Calculated properties

formula & space group & theory & result \\
\hline
BeZnO₂ & Pna2₁ & AFQMC on the volume (with the RPA's size correction) & V0 (AFQMC) 9.08 Å³ per atom; volume correction ΔV/V from AFQMC 0.9 %; bulk modulus from auxiliary-field quantum Monte Carlo 169.5 GPa \\
RbNbF6 & R-3 & AFQMC on the volume (with the RPA's size correction) & V0 (AFQMC) 16.06 Å³ per atom; volume correction ΔV/V from AFQMC -0.9 % \\
ordered Ga₀.₂₅Al₀.₇₅N & Pm & AFQMC on the volume (with the RPA's size correction and r2SCAN's curve) & V0 (AFQMC) 10.75 Å³ per atom; bulk modulus from auxiliary-field quantum Monte Carlo 203 GPa \\
ordered Sr₀.₅Ca₀.₅O₂ & C2/m & AFQMC on the volume (with the RPA's size correction) & V0 (AFQMC) 12.93 Å³ per atom; volume correction ΔV/V from AFQMC -0.2 %; bulk modulus from auxiliary-field quantum Monte Carlo 82.8 GPa \\